Calculated properties

With r2SCAN on HSE06 geometries, we obtain for Ptᵢ in Si-I (charge +1, spin 1/2, about C2h symmetry, nucleus: Pt with 6 Si at 2.38 to 2.43 Å, part of the defect, 2.38 Å from the atom with the most spin) (remark: transition-metal guests' couplings missed their lab check; probably depends on the cell's size; much of the isotropic part may be the PAW potential's error; the orbital term is left out, and may be large; in a test radical the isotropic part was over 25% off the all-electron value) an A_iso(¹⁹⁵Pt) of -168 MHz.